Simulation summary

Formula; Space group; Method; Result
BaMnP; P4/nmm; r²SCAN+rVV10; "relative change in magnetic moment per unit volumetric strain, (dM/M)/(dV/V) 0.24; B 31.6 GPa"
BaCuF6; R-3m; r²SCAN; "barium 5p occupation number per atom 6.0; Ba 5p-band center vs. EF (occupied states) -9.70 eV; copper 3d occupation number per atom 8.6; Cu 3d-band center vs. EF (occupied states) -4.53 eV; fluorine 2p occupation number per atom 5.6; F 2p-band center vs. EF (occupied states) -2.54 eV"
K3OBr; Pm-3m; r²SCAN+rVV10; "mean atoms-in-molecules (AIM) basin volume for K 22.3 Å3; mean atoms-in-molecules (AIM) basin volume for O 20.8 Å3; mean atoms-in-molecules (AIM) basin volume for Br 49.0 Å3"
SrMg2Ag2; I4/mmm; r²SCAN; "average QTAIM charge of Sr 1.39 e; average QTAIM charge of Mg 1.28 e; average QTAIM charge of Ag -1.98 e"
LaNiIrAl5; Imm2; r²SCAN; "mean atoms-in-molecules (AIM) basin volume for La 22.6 Å3; mean atoms-in-molecules (AIM) basin volume for Ni 28.9 Å3; mean atoms-in-molecules (AIM) basin volume for Ir 38.2 Å3; mean atoms-in-molecules (AIM) basin volume for Al 10.6 Å3"
Ca4RhBi; C2/c; r²SCAN; "G-modulus 12.0 GPa; elastic modulus 31.6 GPa; Poisson's ratio ν 0.32; theoretical density 4.20 g cm⁻³; B 27.5 GPa; elastic anisotropy index Aᵁ 2.8"
C12H20BPSi; P2_1; r²SCAN+rVV10; "energy above the hull (EAH) 135 meV/atom; cohesion energy 4.49 eV/atom; theoretical density 1.24 g cm⁻³"
CsK2At3; P-3m1; r²SCAN; band gap Eg neglecting spin-orbit coupling (r2SCAN) 3.64 eV
Cr3Ga; Pm-3n; r²SCAN; "relative change in magnetic moment per unit volumetric strain, (dM/M)/(dV/V) 0.99; B 91.9 GPa"
Sr6As3N; P21/c; r²SCAN+rVV10; stiffness matrix element C46 -3.2 GPa
SrMg2Zn3; Cmcm; r²SCAN; "reflectivity for light of wavelength 450 nm 71 %; reflectivity for light of wavelength 550 nm 72 %; reflectivity for light of wavelength 633 nm 70 %; reflectivity for light of wavelength 650 nm 69 %"
Y6P3TeSe2; C2/m; r²SCAN; "Te 5p-band center vs. EF (occupied states) -4.14 eV; selenium 4p occupation number per atom 4.7; Se 4p-band center vs. EF (occupied states) -4.52 eV"
KAgYBr6; C2; r²SCAN+rVV10; "average QTAIM charge of K 0.86 e; average QTAIM charge of Ag 0.69 e; average QTAIM charge of Y 2.09 e; average QTAIM charge of Br -0.61 e"
BaPd2Sn2; C2/m; r²SCAN; "average QTAIM charge of Ba 1.32 e; average QTAIM charge of Pd -0.75 e; average QTAIM charge of Sn 0.09 e"
Tl3YBi2Te6; C2/m; r²SCAN+rVV10; "energy above the hull (EAH) 6 meV/atom; cohesion energy 3.27 eV/atom; theoretical density 7.53 g cm⁻³; heat of formation with spin-orbit effects included -0.567 eV/atom"
La2AgAu3In4; P-4m2; r²SCAN; resistivity × MFP, worst axis 20.3 ×10⁻¹⁶ Ω m²